DFT results

At the N12-SX level, Cs2GeCl3Br (space group Fmm2) shows a theoretical band gap of 2.5 eV.
At the vdW-DF-cx level, monoclinic CaMnIrO4 (space group P2/m) shows a volume of 12 Å^3/atom.
At the r²SCAN level, Sn substituting for In in YScInN3 (space group Pmmn) (1 in 8) shows a theoretical maximum bandgap in the neighbourhood of the Fermi energy of 1.581 eV and a theoretical ε(lowest unoccupied) − ε(highest occupied) of 0.000 eV.
According to GGA-PBEsol, neutral Ir_Ga (11-fold site) in tetragonal ZrIrGa5 (space group P4/mmm) (periodic cell with 28 atoms) has an electronic density of states near the Fermi level (within about 0.4 eV) of 0.352 states/eV per atom.
At the r²SCAN level, B_C (next to 3 Hf and 3 Zr) in monoclinic Hf4Zr3C2N5 (space group Cm) (substitution level 1/6) shows a substitution energy E_sub of 1.1 eV.
At the HSE level, tetragonal Ta5Nb3 (space group P4/mmm) (remark: doubtful: it includes the strain energy of another functional's geometry) shows a formation energy per atom of 0.0 eV/atom.
According to r²SCAN, neutral Si_i in monoclinic Ca2Al3Si4 (space group P21) (36-atom simulation cell, with respect to the elemental phases) has a formation energy of 2.3 eV.
According to HSE12s, the (110) facet of cubic LaOH (space group F-43m) (9.9 Å thick film) (remark: doubtful: it includes the strain energy of another functional's geometry) has a surface formation energy of 0.8 J/m2.
At the r²SCAN level, the (11-20) facet of rhombohedral Sc4PtNi3 (space group R-3m) (8.9 Å thick film) shows a workfunction of 3.6 eV.
At the HLE17 level, the (100) facet of monoclinic Mg2Au3Ag4 (space group C2/m) (8.7 Å thick film) shows an electronic density of states near the Fermi level (within about 0.2 eV) of 0.288 states/eV per atom.
At the HISS level, the (101) surface of La5Ga4Al (space group P4/mmm) (10.9 Å film) shows an electronic density of states near the Fermi level (within about 0.2 eV) of 0.520 states/eV per atom.
According to DD-r2SCANH, neutral V_K (next to 3 As, 3 K and 3 Rb) in trigonal RbK5As2 (space group P3m1) (periodic cell with 24 atoms) has a net magnetic moment of the simulation cell (spin only) of 1 μ_B.
According to r²SCAN, monoclinic Li2MgSnSe2S2 (space group Pc) has a formation energy per atom of -1.2 eV/atom.
At the r2SCAN+rVV10 level, orthorhombic Sc3Zr (space group Pmmn) shows an electronic density of states near the Fermi level (within about 0.4 eV) of 1.458 states/eV per atom.
According to r²SCAN, a neutral Zr vacancy in HfZrN2 (space group P-6m2) (48-atom cell) has an electronic density of states near the Fermi level (within about 0.4 eV) of 0.246 states/eV per atom.
At the MN15 level, tetragonal Sr2BaBN3 (space group P4/mmm) shows an E_onset (α = 10 μm⁻¹) of 3.175 eV, a reflectivity at 589 nm of 14.85 %, an index of refraction at 589 nm of 2.254, a 589 nm extinction coefficient of 0.003, an index of refraction at 193 nm of 1.976 and a 193 nm extinction coefficient of 1.006.